First-principles data

[r²SCAN] W (Im-3m), ordered alloy with Ru on 1 of 16 W sites, neutral W15Ru cell of symmetry Pm-3m, in tension along [100], other stresses relaxed: distance between the W-W neighbours that the load stretches most (at 12.5% tensile strain) = 3.604 Å, distance between the W-W neighbours that the load stretches most (at 13.4% tensile strain) = 3.626 Å, distance between the W-W neighbours that the load stretches most (at 15% tensile strain) = 3.661 Å, distance between the W-W neighbours that the load stretches most (at 17.5% tensile strain) = 3.698 Å